First-principles data

formula  space group  system  functional  remark  result
layered lithium cobalt oxide  #166  (11-20) in-plane biaxial strain of -0.5%  BLYP  doubtful  harmonic mean of the directional hole effective masses 3.746 m_0
AgCs3O  #194  -  PBEsol  doubtful  harmonic mean of the directional hole effective masses 1.108 m_0
ordered Ga0.4Al0.6As  #119  (001) in-plane biaxial strain of +1.6%  AM05  -  harmonic mean of the directional hole effective masses 0.136 m_0
CrVRbO6  #74  at 2 GPa  LDA  -  harmonic mean of the directional hole effective masses 0.878 m_0
hafnium silicate  #5  at 4 GPa  optB86b-vdW  -  harmonic mean of the directional hole effective masses 2.957 m_0
Al2LuLaO6  #44  (100) in-plane biaxial strain of -1%  PBEsol  doubtful  harmonic mean of the directional hole effective masses 1.051 m_0
GeSi2O6  #21  -  PBE  doubtful  harmonic mean of the directional hole effective masses 2.829 m_0
ordered Mg0.5Cd0.5S0.5Se0.5  #156  under uniaxial strain of +1.2% in the [11-20] direction  PBEsol  -  harmonic mean of the directional hole effective masses 0.476 m_0; strain energy Es 0.460 meV per atom; stress along the uniaxial loading direction (positive for tension) 0.531 GPa
ordered HfS1.5Se0.5  #44  -  PBE  doubtful: the gap is so narrow that the bands may be inverted  harmonic mean of the directional hole effective masses 0.348 m_0
B2NP  P-6m2  -  PBE+D3(BJ)  -  harmonic mean of the directional hole effective masses 0.105 m_0
LiNbO3-type magnesium metasilicate  -  -  r2SCAN  -  harmonic mean of the directional hole effective masses 1.832 m_0
Sn2PbBaO6  #38  (001) in-plane biaxial strain of +1%  PBE+D3(BJ)  doubtful  harmonic mean of the directional hole effective masses 1.463 m_0
ZnP2O6  Cc  +2% uniaxial strain along [100]  PBEsol  -  harmonic mean of the directional hole effective masses 5.234 m_0; strain energy Es 1.048 meV per atom; stress along the uniaxial loading direction (positive for tension) 1.478 GPa
ZrS2  P-3m1  -1.5% biaxial strain in the (0001) plane  TASK  -  harmonic mean of the directional hole effective masses 0.669 m_0
SnSi2C3  P63mc  -  PBEsol  -  harmonic mean of the directional hole effective masses 0.563 m_0; Hill-averaged shear modulus GH 133.7 GPa; aggregate Young's modulus Y (VRH) 322.9 GPa; elastic modulus C11 376.1 GPa; elastic modulus C12 99.50 GPa
Ag3TlSe2  #12  ε_biax = -2.4% in the (001) plane, all other strains zero  WC  doubtful  harmonic mean of the directional hole effective masses 0.245 m_0